First-principles data

ωB97M-V//ωB97X-D3(BJ) predicts that the gas-phase reaction MoOF4 + SiH(OSiH3)3 → MoO(Si(OSiH3)3)F3 + HF (second reactant: a molecular model of a hydride; surface modeled: silica) (remark: not checked against measurements) has a ΔH of reaction at 298 K of 79.8 kJ/mol, a Gibbs free energy of reaction at 100 °C and 1 bar of 89.0 kJ/mol, a Gibbs free energy of reaction at 200 °C and 1 bar of 91.3 kJ/mol, a Gibbs free energy of reaction at 300 °C and 1 bar of 93.4 kJ/mol and a Gibbs free energy of reaction at 400 °C and 1 bar of 95.3 kJ/mol.
PW6B95-D3(BJ)//ωB97X-D3(BJ) gives NbF5 + SiH2Cl2 → NbClF4 + SiH2ClF (gas-phase ligand exchange) (remark: not checked against measurements) a ΔH of reaction at 298 K of -18.3 kJ/mol.
ωB97M(2)//PBE0-D3(BJ) predicts that the gas-phase reaction Fe(dmap)3 + H2O → Fe(OH)(dmap)2 + Hdmap (dmap: 1-dimethylamino-2-propoxo) (remark: not checked against measurements) has an enthalpy change of the reaction at 298 K of 10.7 kJ/mol.
PW6B95-D3(BJ)//ωB97X-D3(BJ) predicts that the gas-phase ligand exchange MoO2Br2 + SiCl4 → MoO2BrCl + SiBrCl3 (remark: not checked against measurements) has a ΔH of reaction at 298 K of 12.2 kJ/mol.
PBE0-D3(BJ)//ωB97X-D3(BJ) gives the gas-phase reaction MoO2Br2 + SiF(OSiH3)3 → MoO(OSi(OSiH3)3)Br2F (second reactant: a molecular model of a fluoride; surface modeled: silica) (remark: not checked against measurements; the new group bends back onto the metal, which a surface may not allow) a ΔH of reaction at 298 K of -2.6 kJ/mol.
rev-vdW-DF2//PBE0-D3(BJ) predicts that the gas-phase reaction AlH2(MeCp) → AlH(MeCp) + H (remark: not checked against measurements) has a molar reaction enthalpy at 298 K of 326.0 kJ/mol.
PBE0-D3(BJ)//ωB97X-D3(BJ) predicts that the gas-phase reaction Hf(MeCp)2(CH3)2 + SiH3OH → Hf(OSiH3)(MeCp)2(CH3) + CH4 (second reactant: a molecular model of a lone silanol, in its smallest model; surface modeled: silica) (remark: not checked against measurements) has a ΔH of reaction at 298 K of -191.3 kJ/mol.
RPBE//PBE0-D3(BJ) predicts that the gas-phase reaction Rh(EtCp)(cod) → RhH(cod) + cyclo[C(CHCH3)CHCHCHCH] (cod: 1,5-cyclooctadiene) (remark: not checked against measurements) has a molar reaction enthalpy at 298 K of 222.6 kJ/mol.